First-principles data

At the r2SCAN-D4//PBE0-D3(BJ) level, the gas-phase reaction Al(C2H5)2(EtCp) → Al(cyclo[C(CH2CH2)CHCHCHCH])(C2H5) + C2H6 (remark: not checked against measurements) shows a molar enthalpy of reaction at 298 K of 54.8 kJ mol⁻¹.
At the optB88-vdW//PBE0-D3(BJ) level, the gas-phase reaction Al(iPr-amd)(C2H5)2 → Al(C2H5)2 + iPr-amd (iPr-amd: N,N'-diisopropylacetamidinate) (remark: not checked against measurements) shows a molar enthalpy of reaction at 298 K of 485.3 kJ mol⁻¹.